DFT results

magnesium-doped HfO2, monoclinic P21/c polymorph, 3.12% cation-site substitution, 1.56% of O sites vacant as compensation (on a (111) polar-phase template at -2% epitaxial strain, in its own energetically favored orientation, one Hf31MgO63 quasirandom configuration) was studied in r2SCAN+rVV10 (remark: the monoclinic phase is strongly distorted), where its average AIM (Bader) charge of Mg equals 1.76 e, its average AIM (Bader) charge of Hf equals 2.72 e and its average AIM (Bader) charge of O equals -1.37 e. Within r2SCAN+rVV10, vacancy-compensated Mg-doped ZrO2 in the antipolar Pbca structure, 3.12% Mg on cation sites, 1.56% V_O on O sites (zero external stress, random alloy modelled by one Zr31MgO63 SQS) is found to have an average AIM (Bader) charge of Mg of 1.77 e, an average AIM (Bader) charge of Zr of 2.69 e and an average AIM (Bader) charge of O of -1.35 e. magnesium-doped ZrO2, monoclinic P21/c polymorph, 3.12% cation-site substitution, 1.56% of O sites vacant as compensation (on a (001) polar-phase template at +3% epitaxial strain, in its own energetically favored orientation, one Zr31MgO63 quasirandom configuration) was studied in r2SCAN+rVV10, where its average AIM (Bader) charge of Mg equals 1.77 e, its average AIM (Bader) charge of Zr equals 2.68 e and its average AIM (Bader) charge of O equals -1.35 e. the tetragonal (P42/nmc) phase of Hf0.5Zr0.5O2 doped with Mg on 6.25% of cation sites, with 3.12% of the O sites vacant for charge compensation (on a (111) polar-phase template at +2% epitaxial strain, in its own energetically favored orientation, one Hf15Zr15Mg2O62 quasirandom configuration) was studied in r2SCAN+rVV10 (remark: the tetragonal cell is distorted, and is tetragonal only on average), where its average AIM (Bader) charge of Mg equals 1.77 e, its average AIM (Bader) charge of Hf equals 2.72 e, its average AIM (Bader) charge of Zr equals 2.69 e and its average AIM (Bader) charge of O equals -1.37 e. vacancy-compensated Mg-doped Hf0.5Zr0.5O2 in the antipolar Pbca structure, 3.12% Mg on cation sites, 1.56% V_O on O sites (on a (111) polar-phase template at -3% epitaxial strain, in its own energetically favored orientation, one Zr16Hf15MgO63 quasirandom configuration) was studied in r2SCAN+rVV10, where its average AIM (Bader) charge of Mg equals 1.76 e, its average AIM (Bader) charge of Hf equals 2.72 e, its average AIM (Bader) charge of Zr equals 2.68 e and its average AIM (Bader) charge of O equals -1.36 e.